At the HSE06 level, MgHg₂ZnTe₄ [P4̄m2] shows a lowest optical phonon at the zone centre (negative if imaginary) of 25.26 cm⁻¹. According to HSE06, CuPtSn8 [C222] has a lowest optical phonon at the zone centre (negative if imaginary) of 39.77 cm⁻¹. At the optPBE-vdW level, InGa₃Te₂S₂ [P3m1] ([11̄00]–[112̄0] shear strain: +3.38%) shows a lowest optical phonon at the zone centre (negative if imaginary) of 14.73 cm⁻¹. According to GGA-PBEsol, InGa₂Al₂N₅ [Cm] has a lowest optical phonon at the zone centre (negative if imaginary) of 106.7 cm⁻¹, a mean electronic relative permittivity of 5.781 and a long-wavelength refractive index (mean over directions) of 2.404. At the HSEsol level, Cd4SSeTe2 [Cm] shows a lowest optical phonon at the zone centre (negative if imaginary) of 32.55 cm⁻¹. At the MACE-MPA-0 (machine-learned potential) level, Y₂Cu₂Te [P6̄m2] shows a lowest optical phonon at the zone centre (negative if imaginary) of 79.11 cm⁻¹. According to HSE06, Cu₂ZnCl₄ [P4̄2m] (in the Cu₂ZnBr₄ lattice) has a lowest optical phonon at the zone centre (negative if imaginary) of 33.21 cm⁻¹. At the GGA-PBEsol level, MnGa2Al6 [P-62m] shows a lowest optical phonon at the zone centre (negative if imaginary) of 82.63 cm⁻¹.